Computed values

CoNiCu4 in R-3m, neutral Cu-on-Ni antisite (Cu_Ni), 24-atom simulation cell, with respect to the elemental phases
functional: PET-OMat-S (machine-learned potential)
E_form: -0.20 eV

Ge2NPO in Cc, (010) surface, 12.4 Å film
functional: DFT-PBE
remark: doubtful: it includes the strain energy of another functional's geometry
surface energy per unit area: 0.82 J/m²

phenacite-type germanium(IV) nitride, (0001) facet, 4.6 Å thick layer
functional: PBE0@PBE
electron affinity (EA): 5.11 eV

Zn2SO in P4/mmm, (110) facet, 7.1 Å thick layer
functional: DFT-PBEsol
electron affinity (EA): 4.74 eV

ordered In0.75Ga0.25Sb in Cm, S atom occupying a Sb lattice site (S_Sb) (site 2 of 4), x_S = 12.5%
functional: DFT-PBE
unit-cell edge length a: 15.14 Å
lattice constant b: 4.599 Å
c-axis lattice parameter: 7.985 Å
average nearest-neighbor distance at the 4-coordinate dopant site: 2.696 Å
ΔV/V (per-atom volumes): -1.865 %

MgCuO3 in R-3, (0001) surface, 13.7 Å film
functional: r2SCAN+D3(BJ)
largest on-site spin moment: 0.829 Bohr magnetons

HfMn3Fe3Si4Ge2 in P1
functional: DFT (LDA)
remark: not the ground state
electronic density of states near the Fermi level (within about 0.4 eV): 0.808 states/eV per atom
spin polarisation of the electronic states near the Fermi level: -16.41 %
largest on-site spin moment: 1.445 Bohr magnetons

LaNi2Pt3 in Cmmm
functional: optB88-vdW
electronic density of states near the Fermi level (within about 0.4 eV): 0.950 states/eV per atom
spin polarisation of the electronic states near the Fermi level: -11.02 %
largest on-site spin moment: 0.244 Bohr magnetons
enthalpy of mixing ΔH_mix from the P6/mmm end members LaNi5 and LaPt5: -57.94 meV per atom

antifluorite lithium sulphide in Fm-3m, Zn atom occupying a Li lattice site (Zn_Li), 1 out of 32
functional: DFT (LDA)
net spin magnetic moment per cell: 0.991 Bohr magnetons
largest on-site spin moment: 0.273 Bohr magnetons

SrPbZrTiO6 in I-4, (100) facet, 5.7 Å thick layer
functional: revPBE
electron affinity (EA): 1.31 eV

MnFe2Ni3 in Pmmm, (110) facet, 4.0 Å thick layer
functional: DFT-PBEsol
⟨dNN⟩: 2.369 Å
film thickness measured between the outermost atomic centers: 2.455 Å
min. internuclear distance: 2.351 Å

tetragonal tungsten disilicide, (001) facet, 7.8 Å thick layer
functional: DFT-PBE
electronic density of states near the Fermi level (within about 0.2 eV): 0.602 states/eV per atom